Simulation summary

DFT (r2SCAN) run on tetragonal Al2CO in I-42d finished: nearest neighbours (Al–C) = 1.91 Å, nearest neighbours (Al–O) = 1.96 Å
DFT (r2SCAN) run on orthorhombic Cu5AuGe in Cmmm finished: nearest neighbours (Cu–Cu) = 2.52 Å, nearest neighbours (Cu–Ge) = 2.52 Å, nearest neighbours (Cu–Au) = 2.61 Å
DFT (r2SCAN) run on orthorhombic MgCO3 in Pnma finished: nearest neighbours (C–O) = 1.28 Å, nearest neighbours (Mg–O) = 2.07 Å
DFT (r2SCAN) run on monoclinic AgBiF5 in C2/c finished: nearest neighbours (Ag–F) = 2.08 Å, nearest neighbours (Bi–F) = 2.21 Å
DFT (r2SCAN) run on tetragonal Y2Pd9In in P4/mmm finished: nearest neighbours (Pd–In) = 2.82 Å, nearest neighbours (Pd–Pd) = 2.82 Å, nearest neighbours (Y–Pd) = 2.88 Å
DFT (r2SCAN) run on tetragonal Ca2Pd5In in I4/mmm finished: nearest neighbours (Ca–Pd) = 2.88 Å, nearest neighbours (Pd–In) = 2.88 Å, nearest neighbours (Pd–Pd) = 2.88 Å
r2SCAN+rVV10 run on Sr2GaBr in P21/m finished: nearest neighbours (Ga–Ga) = 2.77 Å, nearest neighbours (Sr–Ga) = 3.21 Å, nearest neighbours (Sr–Br) = 3.29 Å
r2SCAN+U run on Fr2TiF6 in P-3m1 finished: nearest neighbours (Ti–F) = 1.88 Å, nearest neighbours (Fr–F) = 3.22 Å
DFT (r2SCAN) run on orthorhombic Ni3Pt7Cu2 in Fmmm finished: nearest neighbours (Ni–Pt) = 2.65 Å, nearest neighbours (Pt–Cu) = 2.65 Å, nearest neighbours (Pt–Pt) = 2.69 Å
DFT (r2SCAN) run on hexagonal Hf2NiAsP in P63/mmc finished: nearest neighbours (Ni–P) = 2.17 Å, nearest neighbours (Hf–As) = 2.67 Å
r2SCAN+rVV10 run on monoclinic C12H9F6N4P in P21 finished: nearest neighbours (C–H) = 1.08 Å, nearest neighbours (C–N) = 1.15 Å, nearest neighbours (C–C) = 1.36 Å, nearest neighbours (P–F) = 1.61 Å
DFT (r2SCAN) run on orthorhombic Ba3In2MoO9 in Immm finished: nearest neighbours (Mo–O) = 1.90 Å, nearest neighbours (In–O) = 2.02 Å, nearest neighbours (Ba–O) = 2.83 Å
r2SCAN+rVV10 run on monoclinic C10H8Br2Cl2CuN2 in P21/c finished: nearest neighbours (H–C) = 1.08 Å, nearest neighbours (N–C) = 1.33 Å, nearest neighbours (C–Br) = 1.89 Å, nearest neighbours (N–Cu) = 1.97 Å, nearest neighbours (Cu–Cl) = 2.27 Å
DFT (r2SCAN) run on monoclinic InGeF7 in P21 finished: nearest neighbours (Ge–F) = 1.74 Å, nearest neighbours (In–F) = 2.05 Å
r2SCAN+rVV10 run on monoclinic SrPb2O2Te in P21/m finished: nearest neighbours (Pb–O) = 2.19 Å, nearest neighbours (Sr–O) = 2.48 Å, nearest neighbours (Pb–Te) = 3.06 Å
DFT (r2SCAN) run on Y6Mg23Ru in Fm-3m finished: nearest neighbours (Y–Ru) = 2.75 Å, nearest neighbours (Mg–Mg) = 2.92 Å